Computed values

[GGA-PBEsol] Ir self-diffusion in bulk fcc Ir (remark: the same calculation in r2SCAN missed its lab check): migration barrier of the Ir vacancy = 2.80 eV, migration barrier of the Ir self-interstitial = 0.12 eV